DFT results

Task: estimate the r²SCAN+rVV10 with HSE06 band edges result for Pm-3m HfIr3(100) on P-31m BaSb2O6(10-12), fit 2 (remark: this method failed a lab check: a barrier's change between two metals on one substrate).
Answer: electron barrier 0.220 eV and hole barrier 4.65 eV

Task: estimate the r²SCAN+rVV10 with HSE06 band edges result for the Co (0001)–1L WSSe (S side down) interface (remark: this method failed a lab check: a barrier's change between two contacts, against spectra).
Answer: electron barrier 0.576 eV and hole barrier 1.35 eV

Q: What does r²SCAN with HSE06 band edges give for a Hf3Ge2 contact to Si (111)?
A: The electron barrier is 0.168 eV and the hole barrier is 0.951 eV.

Task: estimate the r²SCAN+rVV10 with HSE06 band edges result for Pa-3 CuS2(100) on P63mc InN(10-10) (remark: this method failed a lab check: a barrier's change between two metals on one substrate).
Answer: electron barrier -0.636 eV and hole barrier 1.32 eV

Q: What does r²SCAN+rVV10 with HSE06 band edges give for NiAl(110) on ZrO2(101) (tetragonal zirconia structure)?
A: The electron barrier is 1.55 eV.

Task: estimate the r²SCAN+rVV10 with HSE06 band edges result for a cubic Al (111) contact on monoclinic Ta2O5 (100) (remark: this method failed a lab check: a barrier's change between two metals on one substrate).
Answer: electron barrier 0.343 eV and hole barrier 4.34 eV

Q: What does r²SCAN+rVV10 with HSE06 band edges give for an orthorhombic HfGe2 (001) contact on monoclinic Nb2O5 (100) (remark: this method failed a lab check: a barrier's change between two metals on one substrate)?
A: The electron barrier is 0.211 eV and the hole barrier is 3.90 eV.

Q: What does r²SCAN+rVV10 with HSE06 band edges give for the scheelite-structured PbWO4 (001)–Cu (001) interface?
A: The electron barrier is 1.48 eV.

Task: estimate the r²SCAN+rVV10 with HSE06 band edges result for the B-type pentoxide-structured Ta2O5 (110)–Bi (0001) interface.
Answer: electron barrier 2.10 eV

Task: estimate the r²SCAN+rVV10 with HSE06 band edges result for a cubic PrCd (100) contact on rhombohedral CdCl2 (0001) (remark: this method failed a lab check: a barrier's change between two metals on one substrate; 4f levels left out).
Answer: electron barrier 0.143 eV and hole barrier 4.72 eV

Task: estimate the r²SCAN+rVV10 with HSE06 band edges result for R-3m Sb(0001) on Pm-3m CsAu(110) (remark: this method failed a lab check: a barrier's change between two metals on one substrate).
Answer: electron barrier -0.0698 eV and hole barrier 1.14 eV

Q: What does r²SCAN+rVV10 with HSE06 band edges give for a cubic RuAl (100) contact on monoclinic AlGa3N4 (010) [wurtzite (11-20)] (remark: this method failed a lab check: a barrier's change between two metals on one substrate)?
A: The electron barrier is 1.55 eV and the hole barrier is 2.18 eV.

Q: What does r²SCAN+rVV10 with HSE06 band edges give for a tetragonal TiAl (110) contact on cubic BaO (100) (remark: this method failed a lab check: a barrier's change between two metals on one substrate)?
A: The electron barrier is 0.0258 eV and the hole barrier is 3.20 eV.

Task: estimate the r²SCAN+rVV10 with HSE06 band edges result for a cubic V3Sn (110) contact on cubic BAs (110) (remark: this method failed a lab check: a barrier's change between two metals on one substrate).
Answer: electron barrier 1.47 eV and hole barrier 0.281 eV

Task: estimate the r²SCAN+rVV10 with HSE06 band edges result for a cubic Pt (100) contact on cubic RuS2 (100) (remark: this method failed a lab check: a barrier's change between two metals on one substrate).
Answer: electron barrier 0.470 eV and hole barrier 1.28 eV

Q: What does r²SCAN with HSE06 band edges give for a Sb contact to In2AsP (110) (remark: this method failed a lab check: a barrier's change between two contacts on one III–V crystal; this method failed a lab check: a barrier's change between two nitrides or other such compounds on Si or Ge)?
A: The electron barrier is 0.0665 eV and the hole barrier is 0.684 eV.